First-principles data

With HSEsol, we obtain for Ga substituting for Ge in ZrGe (space group Pnma) (1 in 16) a DOS within ~0.4 eV of E_F of 0.270 states/eV per atom.